compound	system	functional	remark	Hf 4f7/2 core-level binding energy (CLBE, from the surface's pre-adsorption vacuum level, aligned to one measured peak) [eV]
hydroxylated monoclinic HfO2(001), with 7.6 bridging OH per nm²	surface Hf atom (bonded to 6 O, and to N of the adsorbate; 0.9 Å below the adsorbate-free surface's top heavy atom) beside the adsorbed product of the step O-H* + O-Hf(C5H5)(NMe2)2* → (O)2Hf(C5H5)(NMe2)* + HNMe2 (earlier: HfCp(NMe2)3 binds at O-H and loses NMe2 as HNMe2), coverage 0.95 per nm²	HSE06 ΔSCF on r2SCAN+rVV10 geometries	its lab check passed, but had no case like this; its calibration, in a metal, may not carry over; the product may have lower forms; less sure for a transition metal in a compound	21.34